{"formula": "layered hexagonal (held flat) AlN with Mg on 8.33% of the cation sites and Zr on 8.33% of the cation sites", "case": "clamped to the wurtzite phase's (0001) plane at -3% biaxial strain, one quasi-random Al40Mg4Zr4N48 cell", "xc": "r2SCAN+rVV10", "effective coordination number (ECN) of N": 3.2, "average bond length of N [Å]": 1.792}
{"formula": "Be/Ge co-substituted GaN in the layered hexagonal phase, kept flat, with cation-site fractions of 25% and 25%, respectively", "case": "fully relaxed Ga₂₄Be₁₂Ge₁₂N₄₈ supercell, one special quasi-random structure", "xc": "r2SCAN+rVV10", "effective coordination number (ECN) of N": 3.1, "average bond length of N [Å]": 1.833}
{"formula": "Mg/W co-substituted GaN in the layered hexagonal phase, kept flat, with cation-site fractions of 37.5% and 12.5%, respectively", "case": "fully relaxed Ga₂₄Mg₁₈W₆N₄₈ supercell, one special quasi-random structure", "xc": "r2SCAN+rVV10", "remark": "an electronic state is unsure", "effective coordination number (ECN) of N": 3.9, "average bond length of N [Å]": 2.001}
{"formula": "zb-Al₀.₇₅Sc₀.₂₅N supercell whose cation sublattice is 2.08% calcium and whose anion sublattice is 2.08% oxygen", "case": "fully relaxed Al₃₅Sc₁₂CaN₄₇O supercell, one special quasi-random structure", "xc": "r2SCAN+rVV10", "effective coordination number (ECN) of N": 3.8, "average bond length of N [Å]": 1.937, "effective coordination number (ECN) of O": 3.2, "average bond length of O [Å]": 1.922}
{"formula": "rock salt AlN with Zn on 25% of the cation sites and Mo on 8.33% of the cation sites", "case": "stress-free, one quasi-random Al32Zn12Mo4N48 cell", "xc": "r2SCAN+rVV10", "effective coordination number (ECN) of N": 5.6, "average bond length of N [Å]": 2.051}